Task: estimate the r²SCAN result for a Zn atom (bonded to 4 O; 3.95 Å from the defect) at interstitial H (charge +1; as a hydroxyl; nearest metals Ga at 2.3 Å, Zn at 2.3 Å, Zn at 2.7 Å, Ga at 2.8 Å and In at 3.0 Å) in low-density amorphous InGaZnO4 (5.53 g/cm³) (remark: such values missed their lab check; a learned potential made the glass).
Answer: ⁶⁷Zn C_Q -20.1 MHz and EFG asymmetry parameter η 0.46

Task: estimate the r²SCAN result for Ce on Al's site in InAl3P4 (space group P-43m) (an ordered alloy).
Answer: number of singly occupied orbitals in the +1 charge state 0.0, number of singly occupied orbitals in the 0 charge state 1 and m_loc(Ce), q = 0, PAW-sphere projection 0.95 Bohr magnetons

Task: estimate the r²SCAN+rVV10 result for the band of the symmetric Si-C stretch of CH3 bonded to Si (mixed with the symmetric Si-O stretch of O bonded to two Si; one mode per cell) at the reacting site before the step O-SiMe3* + Si2Cl6 → O-Si(SiCl3)Cl2* + SiMe3Cl (earlier: SiMe3(NMe2) binds at O-H and loses NMe2 as HNMe2; SiCl3 = trichlorosilyl) on α-cristobalite SiO2(101) surface with 4.9 single silanol groups per nm² (A_cell = 1.6 nm²).
Answer: average bond length for the stretching mode 1.860 Å and Cartesian spring constant between the bonded atoms along the internuclear axis 15.3 eV/Å²

Task: estimate the HSE06 ΔSCF on r²SCAN+rVV10 geometries result for an N atom (in C6H18AlN3; bonded to 2 C and Al, and to Si of the surface) of reacted Al(NMe2)3 (turned into C6H18AlClN3 (with Cl from the slab, on Si)) on Cl–Si(100)(2×1) with one Si–Cl bond per dimer atom (coverage 0.85 × 10¹⁴ cm⁻²) (remark: its lab check passed, but had no case like this; other products may be lower).
Answer: N 1s binding energy (referenced to the vacuum level of the adsorbate-free surface, calibrated to one measured line) 404.65 eV

Q: What does transition-state theory on RPBE//r²SCAN+rVV10 give for the reaction BCl3 → BCl2* + Cl* (dissociative adsorption) on TiN(100) surface, no adsorbates or surface termination groups (lateral cell area of 1.16 nm²) (remark: r2SCAN+rVV10 missed its lab check on barriers; its electronic state is in doubt)?
A: The log10 of the rate coefficient in s⁻¹ for crossing the barrier out of the adsorbed state at 100 °C is 10.8, the log10 of the rate coefficient in s⁻¹ for crossing the barrier out of the adsorbed state at 200 °C is 11.2, the log10 of the rate coefficient in s⁻¹ for crossing the barrier out of the adsorbed state at 300 °C is 11.5 and the log10 of the rate coefficient in s⁻¹ for crossing the barrier out of the adsorbed state at 400 °C is 11.7.

Task: estimate the HSE06 result for interstitial hydrogen close to the interface of o-HfO2(100) with amorphous SiO2 (6.1 Å from interface 2 on the orthorhombic HfO2 side, q = +1: bonded to 1 O, q = -1: bonded to 2 Hf) (remark: one site in one model; a metastable level; the H stays a proton, with its electrons on the stack's own atoms; this method missed its lab check).
Answer: (0/-1) charge transition level above the VBM of orthorhombic HfO2 2.40 eV, (0/-1) CTL below the CBM of orthorhombic HfO2 3.63 eV, (0/-1) charge transition level above the a-SiO2 VBM 2.79 eV and CTL (0/-1) depth below the a-SiO2 CBM 4.68 eV

Task: estimate the LDA on PBEsol geometries result for Cl randomly substituted for Al in Al2Cu (space group No. 140) (18% of Al sites, equivalent to 11.9 per 100 total lattice sites) (remark: the lattice partly rebuilt itself on relaxing; a cell changed shape, which a film might not allow).
Answer: DOS at EF 0.29 states/(eV atom)

Q: What does ωB97M-V//ωB97X-D3(BJ) give for Al(C2H5)2(NH2) + NH3 → Al(C2H5)(NH2)2 + C2H6 (gas-phase protonolysis)?
A: The Eckart tunneling coefficient of the highest-lying transition state at 100 °C is 4.9, the Eckart tunneling coefficient of the highest-lying transition state at 200 °C is 2.6, the Eckart tunneling coefficient of the highest-lying transition state at 300 °C is 1.9 and the Eckart tunneling coefficient of the highest-lying transition state at 400 °C is 1.6.